LAK on r2SCAN geometries gives an H atom (neighbours Zn at 1.54 Å (which has 3 O); nearest O at 2.96 and 2.96 Å) at an O vacancy with one H 2.2 Å away (charge -1; as H on metal; the missing O was bonded to 1 In and 3 Zn; the metals nearest to the vacant site are Zn at 1.5 Å, In at 1.9 Å, Zn at 2.4 Å, Zn at 2.5 Å and Zn at 3.7 Å) in amorphous In-Ga-Zn oxide (In:Ga:Zn = 2:1:2) (remark: such values missed their lab check, which had only other elements; a learned potential made the glass; metals trap two of the electrons, and in HSE06 such forms are almost never as stable as charge +1) a NQCC C_Q for ²H of 0.072 MHz and an EFG asymmetry parameter η of 0.01.
HSE06 on r2SCAN geometries predicts that an H atom (neighbours Zn at 1.71 Å (which has 3 O), Ga at 1.74 Å (4 O); nearest O at 2.51 and 2.58 Å) at interstitial H (charge -1; as H on metal; nearest metals Zn at 1.7 Å, Ga at 1.7 Å, Zn at 2.6 Å, Ga at 3.2 Å and In at 3.3 Å) in amorphous In-Ga-Zn oxide (In:Ga:Zn = 1:1:2) (remark: such values missed their lab check, which had only other elements; a learned potential made the glass; usually not the lowest form at this charge; includes a lasting rearrangement of the glass) has a NQCC C_Q for ²H of 0.048 MHz and an EFG asymmetry parameter η of 0.77.
HSE06 on r2SCAN geometries gives an H atom (neighbours In at 1.84 Å (which has 5 O), In at 2.31 Å (6 O); nearest O at 2.32 and 2.36 Å) at interstitial H (charge -1; as H on metal; nearest metals In at 1.8 Å, In at 2.3 Å, Ga at 2.4 Å, Ga at 2.6 Å and Ga at 2.9 Å) in amorphous In-Ga-O with In:Ga = 3:1 (remark: such values missed their lab check, which had only other elements; a learned potential made the glass; it may ionize in a larger cell; usually not the lowest form at this charge) a NQCC C_Q for ²H of 0.041 MHz and an EFG asymmetry parameter η of 0.41.
r2SCAN predicts that an H atom (of a hydroxyl; nearest O at 0.982 and 1.88 Å; its O has Ga at 1.90 Å (which has 4 O), Ga at 2.04 Å (5 O)) at interstitial H (charge +1; as a hydroxyl; nearest metals Ga at 2.3 Å, Ga at 2.4 Å, Ga at 2.6 Å, Zn at 2.6 Å and Ga at 3.1 Å) in amorphous Ga-Zn-O with Ga:Zn = 5:1 (remark: such values missed their lab check, which had only other elements; a learned potential made the glass) has a NQCC C_Q for ²H of 0.240 MHz and an EFG asymmetry parameter η of 0.10.
HSE06 on r2SCAN geometries gives an H atom (neighbours In at 1.77 Å (which has 5 O), In at 1.89 Å (5 O); nearest O at 2.64 and 2.66 Å) at interstitial H (charge -1; as H on metal; nearest metals In at 1.8 Å, In at 1.9 Å, In at 3.0 Å, In at 3.5 Å and Zn at 3.6 Å) in amorphous In-Zn-O with In:Zn = 5:1 (remark: such values missed their lab check, which had only other elements; a learned potential made the glass; usually not the lowest form at this charge) a NQCC C_Q for ²H of 0.088 MHz and an EFG asymmetry parameter η of 0.10.
HSE06 on r2SCAN geometries predicts that an H atom (neighbours Zn at 1.64 Å (which has 3 O), In at 2.18 Å (5 O); nearest O at 2.56 and 2.60 Å) at interstitial H (charge -1; as H on metal; nearest metals Zn at 1.6 Å, In at 2.2 Å, Zn at 2.4 Å, Zn at 3.1 Å and In at 3.3 Å) in amorphous In-Zn-O with In:Zn = 1:2 (remark: such values missed their lab check, which had only other elements; a learned potential made the glass; usually not the lowest form at this charge) has a NQCC C_Q for ²H of 0.043 MHz and an EFG asymmetry parameter η of 0.41.
LAK on r2SCAN geometries gives an H atom (neighbours Zn at 1.66 Å (which has 3 O), Ga at 1.71 Å (3 O); nearest O at 2.44 and 2.48 Å) at an O vacancy with one H 2.4 Å away (charge -1; as H on metal; the missing O was bonded to 3 In and 1 Ga; the metals nearest to the vacant site are Ga at 1.4 Å, In at 1.9 Å, In at 2.1 Å, In at 2.5 Å and Ga at 3.4 Å) in a-InGaZnO<sub>4</sub> (remark: such values missed their lab check, which had only other elements; a learned potential made the glass; it may ionize in a larger cell; metals trap two of the electrons, and in HSE06 such forms are almost never as stable as charge +1) a NQCC C_Q for ²H of 0.090 MHz and an EFG asymmetry parameter η of 0.05.
LAK on r2SCAN geometries predicts that an H atom (neighbours Zn at 1.67 Å (which has 3 O), In at 1.91 Å (4 O); nearest O at 2.94 and 2.95 Å) at an O vacancy holding one H (charge +1; as H on metal; the missing O was bonded to 1 In and 2 Zn; nearest metals Zn at 1.8 Å, In at 2.0 Å, Zn at 2.6 Å, Zn at 3.4 Å and Zn at 3.4 Å) in amorphous phase of In-Ga-Zn-O with 2:1:3 cation stoichiometry (remark: such values missed their lab check, which had only other elements; a learned potential made the glass) has a NQCC C_Q for ²H of 0.055 MHz and an EFG asymmetry parameter η of 0.52.
HSE06 on r2SCAN geometries gives an H atom (neighbours Zn at 1.75 Å (which has 3 O), In at 2.03 Å (4 O); nearest O at 2.79 and 2.82 Å) at an O vacancy holding one H (charge +1; as H on metal; the missing O was bonded to 2 In and 2 Zn; nearest metals Zn at 2.0 Å, Zn at 2.0 Å, In at 2.2 Å, In at 2.9 Å and Zn at 3.2 Å) in amorphous In-Zn-O with In:Zn = 1:5 (remark: such values missed their lab check, which had only other elements; a learned potential made the glass) a NQCC C_Q for ²H of 0.040 MHz and an EFG asymmetry parameter η of 0.50.
HSE06 on r2SCAN geometries predicts that an H atom (of a hydroxyl; nearest O at 0.976 and 2.01 Å; its O has Zn at 1.98 Å (which has 5 O), Zn at 2.19 Å (5 O), In at 2.28 Å (4 O)) at interstitial H (charge -1; as a hydroxyl; nearest metals Zn at 2.5 Å, Zn at 2.7 Å, In at 2.7 Å, In at 3.0 Å and In at 3.0 Å) in amorphous In-Zn-O with In:Zn = 2:1 (remark: such values missed their lab check, which had only other elements; a learned potential made the glass; the structure isn't a minimum in HSE06; it may ionize in a larger cell; metals trap two of the electrons, and in HSE06 such forms are almost never as stable as charge +1; includes a lasting rearrangement of the glass) has a NQCC C_Q for ²H of 0.261 MHz and an EFG asymmetry parameter η of 0.01.
LAK on r2SCAN geometries gives an H atom (neighbours Ga at 1.54 Å (which has 3 O), Zn at 1.98 Å (4 O); nearest O at 2.37 and 2.54 Å) at an O vacancy with one H 3.5 Å away (charge -1; as H on metal; the missing O was bonded to 2 Ga and 1 Zn; the metals nearest to the vacant site are Ga at 1.3 Å, Ga at 1.8 Å, Zn at 2.1 Å, Ga at 3.2 Å and Ga at 3.5 Å) in amorphous Ga-Zn-O with Ga:Zn = 2:1 (remark: such values missed their lab check, which had only other elements; a learned potential made the glass; metals trap two of the electrons) a NQCC C_Q for ²H of 0.082 MHz and an EFG asymmetry parameter η of 0.16.
HSE06 on r2SCAN geometries gives an H atom (neighbours Zn at 1.70 Å (which has 4 O), Zn at 1.82 Å (5 O); nearest O at 2.56 and 2.63 Å) at interstitial H (charge -1; as H on metal; nearest metals Zn at 1.7 Å, Zn at 1.8 Å, Ga at 3.1 Å, Zn at 3.1 Å and Ga at 3.2 Å) in amorphous phase of In-Ga-Zn-O with 3:2:1 cation stoichiometry (remark: such values missed their lab check, which had only other elements; a learned potential made the glass; usually not the lowest form at this charge) a NQCC C_Q for ²H of 0.062 MHz and an EFG asymmetry parameter η of 0.13.
HSE06 on r2SCAN geometries gives an H atom (neighbours Ga at 1.79 Å (which has 3 O), In at 1.94 Å (5 O); nearest O at 2.59 and 2.61 Å) at an O vacancy holding one H (charge -1; as H on metal; the missing O was bonded to 2 Ga; nearest metals Ga at 1.4 Å, Ga at 1.7 Å, Ga at 2.6 Å, In at 2.9 Å and In at 3.5 Å) in amorphous In-Ga-O with In:Ga = 1:2 (remark: such values missed their lab check, which had only other elements; a learned potential made the glass; metals trap two of the electrons, and in HSE06 such forms are almost never as stable as charge +1) a NQCC C_Q for ²H of 0.049 MHz and an EFG asymmetry parameter η of 0.45.
r2SCAN predicts that an H atom (of a hydroxyl; nearest O at 0.983 and 1.87 Å; its O has Ga at 1.87 Å (which has 4 O), In at 2.17 Å (6 O)) at interstitial H (charge +1; as a hydroxyl; nearest metals Ga at 2.3 Å, In at 2.6 Å, In at 2.8 Å, Ga at 3.1 Å and In at 3.2 Å) in amorphous phase of In-Ga-Zn-O with 2:1:1 cation stoichiometry (remark: such values missed their lab check, which had only other elements; a learned potential made the glass; includes a lasting rearrangement of the glass) has a NQCC C_Q for ²H of 0.242 MHz and an EFG asymmetry parameter η of 0.09.
r2SCAN gives an H atom (of a hydroxyl; nearest O at 0.981 and 1.77 Å; its O has Ga at 1.90 Å (which has 5 O), In at 2.19 Å (5 O)) at interstitial H (charge -1; as a hydroxyl; nearest metals Ga at 2.3 Å, Ga at 2.4 Å, In at 2.6 Å, In at 2.8 Å and Ga at 3.0 Å) in amorphous In-Ga oxide (In:Ga = 2:1) (remark: such values missed their lab check, which had only other elements; a learned potential made the glass; it may ionize in a larger cell; metals trap two of the electrons, and in HSE06 such forms are almost never as stable as charge +1; includes a lasting rearrangement of the glass) a NQCC C_Q for ²H of 0.240 MHz and an EFG asymmetry parameter η of 0.08.
HSE06 on r2SCAN geometries gives an H atom (neighbours Ga at 1.63 Å (which has 3 O), Zn at 1.88 Å (4 O); nearest O at 2.70 and 2.73 Å) at an O vacancy holding one H (charge +1; as H on metal; the missing O was bonded to 2 Ga and 1 Zn; nearest metals Ga at 1.8 Å, Zn at 1.9 Å, Ga at 2.8 Å, Ga at 3.2 Å and In at 3.5 Å) in amorphous phase of In-Ga-Zn-O with 10:1:1 cation stoichiometry (remark: such values missed their lab check, which had only other elements; a learned potential made the glass) a NQCC C_Q for ²H of 0.068 MHz and an EFG asymmetry parameter η of 0.19.
HSE06 on r2SCAN geometries gives an H atom (neighbours Ga at 1.60 Å (which has 3 O), Ga at 2.05 Å (5 O); nearest O at 2.58 and 2.64 Å) at interstitial H (charge -1; as H on metal; nearest metals Ga at 1.6 Å, Ga at 2.0 Å, Ga at 3.1 Å, Ga at 3.6 Å and Ga at 3.6 Å) in a-Ga<sub>2</sub>O<sub>3</sub> (remark: such values missed their lab check, which had only other elements; a learned potential made the glass; usually not the lowest form at this charge) a NQCC C_Q for ²H of 0.057 MHz and an EFG asymmetry parameter η of 0.46.
HSE06 on r2SCAN geometries gives an H atom (neighbours Zn at 1.57 Å (which has 3 O), In at 2.02 Å (4 O); nearest O at 2.36 and 2.54 Å) at an O vacancy with one H 3.6 Å away (charge -1; as H on metal; the missing O was bonded to 2 In and 2 Zn; the metals nearest to the vacant site are In at 1.8 Å, In at 2.1 Å, Zn at 2.3 Å, Zn at 2.4 Å and In at 3.5 Å) in amorphous In-Ga-Zn oxide (In:Ga:Zn = 1:1:4) (remark: such values missed their lab check, which had only other elements; a learned potential made the glass; it may ionize in a larger cell; metals trap two of the electrons, and in HSE06 such forms are almost never as stable as charge +1) a NQCC C_Q for ²H of 0.080 MHz and an EFG asymmetry parameter η of 0.24.
r2SCAN gives an H atom (neighbours Zn at 1.61 Å (which has 3 O), Zn at 1.62 Å (3 O); nearest O at 2.69 and 2.83 Å) at interstitial H (charge -1; as H on metal; nearest metals Zn at 1.6 Å, Zn at 1.6 Å, Ga at 3.0 Å, Zn at 3.5 Å and Zn at 3.6 Å) in amorphous Ga-Zn-O with Ga:Zn = 1:2 (remark: such values missed their lab check, which had only other elements; a learned potential made the glass; usually not the lowest form at this charge; includes a lasting rearrangement of the glass) a NQCC C_Q for ²H of 0.083 MHz and an EFG asymmetry parameter η of 0.33.
HSE06 on r2SCAN geometries gives an H atom (of a hydroxyl; nearest O at 0.975 and 1.94 Å; its O has Ga at 1.88 Å (which has 4 O), In at 2.15 Å (6 O)) at interstitial H (charge +1; as a hydroxyl; nearest metals Ga at 2.4 Å, Ga at 2.6 Å, In at 2.7 Å, Ga at 2.8 Å and Ga at 3.0 Å) in amorphous phase of In-Ga-Zn-O with 2:3:1 cation stoichiometry (remark: such values missed their lab check, which had only other elements; a learned potential made the glass) a NQCC C_Q for ²H of 0.260 MHz and an EFG asymmetry parameter η of 0.08.
r2SCAN gives an H atom (of a hydroxyl; nearest O at 0.969 and 2.73 Å; its O has Ga at 1.88 Å (which has 4 O), Zn at 2.07 Å (4 O)) at interstitial H (charge -1; as a hydroxyl; nearest metals Ga at 2.4 Å, Zn at 2.6 Å, In at 3.0 Å, Ga at 3.1 Å and Ga at 3.5 Å) in amorphous phase of In-Ga-Zn-O with 1:2:1 cation stoichiometry (remark: such values missed their lab check, which had only other elements; a learned potential made the glass; it may ionize in a larger cell; metals trap two of the electrons, and in HSE06 such forms are almost never as stable as charge +1) a NQCC C_Q for ²H of 0.295 MHz and an EFG asymmetry parameter η of 0.07.
HSE06 on r2SCAN geometries gives an H atom (of a hydroxyl; nearest O at 0.992 and 1.64 Å; its O has Zn at 2.00 Å (which has 4 O), In at 2.24 Å (5 O), In at 2.52 Å (5 O)) at an O vacancy holding two H (charge +2; as one H on metal and a hydroxyl; the missing O was bonded to 3 In and 1 Zn; nearest metals In at 2.1 Å, In at 2.2 Å, Zn at 2.7 Å, In at 2.7 Å and Zn at 2.9 Å) in amorphous phase of In-Ga-Zn-O with 3:1:1 cation stoichiometry (remark: such values missed their lab check, which had only other elements; a learned potential made the glass) a NQCC C_Q for ²H of 0.210 MHz and an EFG asymmetry parameter η of 0.01.
LAK on r2SCAN geometries gives an H atom (of a hydroxyl; nearest O at 0.971 and 2.17 Å; its O has Ga at 1.87 Å (which has 4 O), Zn at 2.16 Å (5 O)) at interstitial H (charge -1; as a hydroxyl; nearest metals Ga at 2.3 Å, Zn at 2.6 Å, Zn at 2.7 Å, Ga at 2.7 Å and Ga at 3.4 Å) in amorphous Ga-Zn-O with Ga:Zn = 1:5 (remark: such values missed their lab check, which had only other elements; a learned potential made the glass; metals trap two of the electrons, and in HSE06 such forms are almost never as stable as charge +1) a NQCC C_Q for ²H of 0.283 MHz and an EFG asymmetry parameter η of 0.05.
r2SCAN predicts that an H atom (neighbours Zn at 1.62 Å (which has 3 O), Zn at 1.73 Å (3 O); nearest O at 2.59 and 2.76 Å) at an O vacancy holding one H (charge -1; as H on metal; the missing O was bonded to 1 Ga and 3 Zn; nearest metals Zn at 1.9 Å, Zn at 2.0 Å, Ga at 2.1 Å, Zn at 2.7 Å and Ga at 2.8 Å) in amorphous In-Ga-Zn oxide (In:Ga:Zn = 1:3:6) (remark: such values missed their lab check, which had only other elements; a learned potential made the glass; metals trap two of the electrons, and in HSE06 such forms are almost never as stable as charge +1) has a NQCC C_Q for ²H of 0.052 MHz and an EFG asymmetry parameter η of 0.75.